Simulation summary

Q: What does HISS give for the Al_Hf-H_i associate in monoclinic HfO2 (net magnetization 1 μB (q = -1), 0 μB (q = -2), metastable geometry for q = -2) (remark: one charge is never the lowest (negative U); depends on the cell's size)?
A: The configuration coordinate displacement ΔQ for the -1/-2 transition is 2.61 amu^½ Å and the peak atomic displacement for the -1/-2 charge-state pair is 0.14 Å.

Task: estimate the DD-PBE0 result for F on O's site in amorphous Ga-Zn oxide (Ga:Zn = 5:1) (at an O site originally bonded to Ga at 1.84 Å, Ga at 1.92 Å, Ga at 1.96 Å) (remark: a learned potential made the glass; not checked against measurements; one site in one model).
Answer: reaction energy Er for occupying the vacant O site from ½F2 (charge state going from 0 to +1, electron chemical potential at the CBM, negative if downhill) -3.90 eV and reaction energy Er for occupying the vacant O site from ½F2 (charge state going from +2 to +1, electron chemical potential at the CBM, negative if downhill) -5.25 eV

Task: estimate the r2SCAN+rVV10//rev-vdW-DF2 result for the reaction Ru(PhEt)(chd)* → Ru(cyclo[CH2CHCHCHCHCH])(PhEt)* + H* on Ru(0001) precovered with 0.6 PhEt per nm² (1.59 nm² cell, PhEt: ethylbenzene, chd: 1,3-cyclohexadiene) (remark: the same calculation in rev-vdW-DF2 missed its lab check on clean surfaces' barriers; any barrier to entering the layer is left out).
Answer: transition-state energy relative to the gas-phase reactant -0.90 eV

Task: estimate the r2SCAN+rVV10 result for H2 on clean MgO(100) (0.71 intact molecules per nm²).
Answer: smallest interatomic distance between non-bonded adsorbate H and surface Mg atoms 2.50 Å and largest change in hydrogen-hydrogen bond length on adsorption 0.005 Å

Task: estimate the r2SCAN result for substitutional W on the Ru site in amorphous Ru50Zr50 (arithmetic mean over sites) (remark: not checked against measurements; a learned potential made the glass; some hops differ from the host atom's; sites were chosen for an easy hop of the host's atom).
Answer: vacancy binding energy, Eb, with a neighbouring Ru vacancy (positive if attractive) -0.41 eV

Task: estimate the non-spin-polarized r2SCAN+rVV10//rev-vdW-DF2 in VASP result for the reaction chd* → cyclo[CH2CHCHCHCHCH]* + H* on TiN(100) (chd: 1,3-cyclohexadiene) (remark: the same calculation in rev-vdW-DF2 missed its lab check; these minima needn't be the lowest).
Answer: forward reaction barrier relative to the local minimum directly before the TS 1.036 eV and reverse barrier from the local minimum just after the transition state 0.346 eV

Q: What does B2GP-PLYP-D3(BJ)//ωB97X-D3(BJ) give for the gas-phase dissociative ionization e⁻ + AsH2(iPr) → AsH(iPr)⁺ (rearranged) + H + 2 e⁻ (remark: not checked against measurements)?
A: The thermodynamic threshold energy at 0 K is 10.79 eV.

Task: estimate the binary-encounter-Bethe (BEB) theory on Hartree-Fock orbitals with an ωB97M-V threshold result for gaseous Ti(NHMe)4 (name: tetrakis(methylamido)titanium) (remark: not checked against measurements; Hartree-Fock's electronic state may differ from DFT's).
Answer: k_ion (Maxwellian electrons, kBT = 2 eV) 1.1e-15 m³/s, k_ion (Maxwellian electrons, kBT = 3 eV) 6.6e-15 m³/s, k_ion (Maxwellian electrons, kBT = 5 eV) 3.6e-14 m³/s and k_ion (Maxwellian electrons, kBT = 10 eV) 1.8e-13 m³/s

Task: estimate the transition-state theory on PBEsol with r2SCAN+rVV10's prefactor result for O_1 on monolayer WSe2 (remark: the same calculation in r2SCAN+rVV10 missed its lab check on barriers; the saddle lies beneath the surface).
Answer: hopping rate per path in the easiest direction at 25 °C 1.4e-23 s⁻¹, hopping rate per path in the easiest direction at 100 °C 2.5e-16 s⁻¹, hopping rate per path in the easiest direction at 250 °C 4.6e-08 s⁻¹ and hopping rate per path in the easiest direction at 400 °C 0.0018 s⁻¹

Q: What does RPBE//PBE0-D3(BJ) give for the gas-phase reaction AlFI2 → AlI2 + F (remark: not checked against measurements)?
A: The reaction enthalpy ΔrH at T = 298 K is 587.4 kJ/mol.

Task: estimate the PBEsol result for the band of the Si-O stretch of O bonded to Hf and Si (mixed with the Hf-O stretch of O bonded to Hf and Si; one mode per cell) at the reacting site before the step Hf-O-H* + ZrCl4 → Hf-O-ZrCl3* + HCl (earlier: HfCl4 binds at O-H and loses Cl as HCl, then H2O replaces the grafted group's Cl with OH, releasing HCl (three times)) on (101) surface of α-cristobalite SiO2 with 4.9 Q³ silanols/nm² (1.6 nm² per periodic cell) (remark: not checked against measurements; rough, from few k-points).
Answer: sum of the two in-plane components of the infrared intensity per cell 32 km/mol

Task: estimate the r2SCAN+rVV10 result for tetragonal HfO2 (P42/nmc) whose cation sites are 12.5% Y and 6.25% Ce and whose O sites are 3.12% vacant for charge compensation (no applied stress, one SQS realization with cell contents Hf26Y4Ce2O62) (remark: this method missed its lab check; the polar phase is strongly distorted; the tetragonal cell is distorted, and is tetragonal only on average).
Answer: energy relative to the polar orthorhombic Pca2_1 phase 2.3 meV per formula unit

Q: What does r2SCAN+rVV10 give for the reaction Te (adatom) + As (top layer) → Te (top layer) + As (adatom) (an adatom's exchange into the top layer) on adsorbate-free InAs(110) (in-plane supercell area 1.57 nm²) (remark: not checked against measurements; a lower path may exist)?
A: The activation energy is 1.18 eV and the barrier for the reverse reaction is 0.81 eV.

Q: What does r2SCAN on r2SCAN+rVV10 geometries give for a surface Zn atom (bonded to 3 O, and to O of the adsorbate; 1.4 Å below the adsorbate-free surface's top heavy atom) beside the adsorbed product of the step O-InMe2* + H2O → O-InMe(OH)* + CH4 (earlier: InMe3 binds at O-H and loses Me as CH4) on hydroxylated (0001) slab of wurtzite ZnO (bridging OH: 5.6 nm⁻²) (θ = 0.92 nm⁻²) (remark: the slab has an unscreened polarization field; the product may have lower forms)?
A: The initial-state Bader charge of Zn (no core hole) is 1.28 e and the q_Bader(Zn) with the core hole (hole charge included) is 1.88 e.

Task: estimate the RPBE//rev-vdW-DF2 result for the reaction Co(cyclo[CCHCHCHCH])(Cp)* → Co(Cp)* + cyclo[CCHCHCHCH]* on Co/Si-terminated CoSi(100) (remark: this method puts whole depositions too far uphill).
Answer: reaction energy with each species adsorbed separately -0.71 eV

Q: What does HSE06 on r2SCAN geometries give for a Zn atom (neighbours O at 1.94, 2.05 and 2.09 Å; H at 1.54 Å; nearest metal Ga at 2.70 Å; 1.54 Å from the defect) at an O vacancy holding one H (charge -1; as H on metal; the missing O was bonded to 2 In and 2 Zn; nearest metals In at 1.7 Å, Zn at 1.8 Å, In at 2.1 Å, Zn at 2.3 Å and Ga at 3.4 Å) in amorphous InGaZnO4 of low density (5.24 g/cm³) (remark: such values missed their lab check; a learned potential made the glass; it may ionize in a larger cell; metals trap two of the electrons, and in HSE06 such forms are almost never as stable as charge +1; the sign means little, as η is near 1)?
A: The C_Q(⁶⁷Zn) is -42.2 MHz and the asymmetry parameter η of the electric field gradient tensor is 0.98.

Q: What does r2SCAN+rVV10 give for monoclinic ZrO2, space group P21/c, doped with gadolinium (6.25% of cation sites) and containing 1.56% compensating oxygen vacancies (on a (001) polar-phase template at -2% epitaxial strain, in its own energetically favored orientation, one Zr30Gd2O63 quasirandom configuration) (remark: not checked against measurements)?
A: The relative energy with respect to the ferroelectric Pca2_1 film is -5.4 meV per formula unit.

Task: estimate the PBEsol result for polar orthorhombic (Pca21) HfO2 with Sn on 6.25% of the cation sites (no applied stress, one SQS realization with cell contents Hf30Sn2O64) (remark: not checked against measurements).
Answer: calculated E_gap (counting any defect levels) 3.8 eV

Task: estimate the RPBE//rev-vdW-DF2 result for AlI* on Al-terminated Al3Ta(110) (remark: the same calculation in rev-vdW-DF2 missed its lab check on binding energies; the surface itself rearranges; some starts fell apart, so it may be short-lived).
Answer: Gibbs free energy change on adsorption (harmonic) at 200 °C and 10 Pa 0.02 eV, Gibbs free energy change on adsorption (harmonic) at 300 °C and 10 Pa 0.27 eV and Gibbs free energy change on adsorption (harmonic) at 400 °C and 10 Pa 0.51 eV

Task: estimate the r2SCAN result for diffusion of the Ni self-interstitial along the Σ7 (321)[-111] symmetric tilt grain boundary in CsCl-type NiAl (remark: not checked against measurements; may depend on the cell's width).
Answer: barrier height for diffusive migration along [1-45] 1.50 eV, minimum migration barrier over directions, relative to the bulk value 0.33 eV and migration barrier in the easiest direction minus the bulk's, plus the segregation energy -3.00 eV

Task: estimate the ωB97M-V//r2SCAN+rVV10 result for TaCl5 adsorbed at the bare (010) face of β-Ga2O3 (coverage 0.73 per nm², reacted: split into TaCl4 (on Ga and O) and Cl (on Ga), 1 Ta-Cl bond opened) (remark: not checked against measurements; the surface is metastable, as it has a lower form; other products may be lower).
Answer: reactive chemisorption energy, gas-phase reference (negative = exothermic) -5.32 eV

Q: What does rev-vdW-DF2 give for bulk solid Ta2Cl10 (molecular crystal, SG C2/m, 3 f.u./primitive cell)?
A: The average Ta–Cl bond length is 2.382 Å, the shortest intermolecular Cl···Cl distance is 3.57 Å and the nearest Ta–Cl distance between neighboring molecules is 4.29 Å.

Task: estimate the r2SCAN+rVV10//rev-vdW-DF2 result for the reaction CoCl2* + H* → CoCl* + HCl* on the Al/Co-terminated CoAl(110) surface (remark: the same calculation in rev-vdW-DF2 missed its lab check; the energy of spin polarization is rev-vdW-DF2's; the program warned about an electronic state; may be too high, as its change with spin is borrowed; the slab's lower magnetic state isn't used).
Answer: transition-state energy relative to the separately adsorbed reactants 2.53 eV

Q: What does r2SCAN give for diffusion of the Co vacancy along the coincidence interface of Si-terminated CoSi2(111) with N-terminated WC-type TaN(0001) (near-coincidence 7:12 cell, rotated through 10.9°, TaN layer under -2.2% and -2.2% in-plane strain) (remark: this method missed its lab check; an idealized interface; a lower structure may exist; the clean interface may be only metastable)?
A: The barrier height for diffusive migration along [-101] is 1.59 eV, the barrier height for diffusive migration along [1-21] is 1.59 eV, the minimum migration barrier over directions, relative to the bulk value is -1.04 eV and the migration barrier in the easiest direction minus the bulk's, plus the segregation energy is -2.31 eV.